Crystal  Symmetry  Functional  Calculated E_gap [eV]  measured
Be2O7Rb2Si2  Pnn2  HSE06  6.24  -
MgO5SrU  C2/c  HSE06  4.04  -
CuFrS3  C2/c  HSE06  1.93  -
SbSe3Sn  P2_1/m  HSE06  0.00  -
Br6GdKNa2  R3  HSE06  5.55  -
calcium carbonate-IIIb  -  r²SCAN  5.75  -
Ti3PdAl2  Cmmm  r²SCAN  0.00  -
lanthanum dititanate pyrochlore  -  HSE06  4.43  La2Ti2O7 (P21): optical gap 4.0 eV
Ti2CoIr2CuAl2  P-4m2  r²SCAN  0.00  -
Bi5Ir2O12  C2/m  HSE06  0.14  -
GeHf4Se5  C2/m  HSE06  0.00  -
CuNiSe4  P2_1/c  r²SCAN  0.00  -
MnO8Pa2Pb  Cmmm  HSE06  0.60  -
Au5Mg4Mn  P4/mmm  r²SCAN  0.00  -
CaY2InO  P4/mmm  r²SCAN  0.00  -
Pt2Si2Zr  P4/nmm  HSE06  0.00  -